First-principles data

[r2SCAN] BZrN2Cl [I-4m2], (100) surface, 3.9 Å film: calculated energy band gap = 3.09 eV
[r²SCAN+SOC] In2BSb3 [I-4m2], (100) surface, 8.5 Å film: calculated energy band gap = 0.00 eV
[HISS] Fe4Pd2Pt3 [Fmm2]: calculated energy band gap = 0.00 eV
[BLYP] PdAl, (110) film, about 10 Å thick: calculated energy band gap = 0.00 eV
[r²SCAN+D3(BJ)] Ta2W2MoS10 [Cm]: calculated energy band gap = 0.00 eV
[HSE06] Mg2Zn2Al [P4/mbm]: calculated energy band gap = 0.00 eV
[HSEsol] SiGeC2 [Cm]: calculated energy band gap = 2.98 eV
[MGGAC] LaYAlGa [I-4m2]: calculated energy band gap = 0.00 eV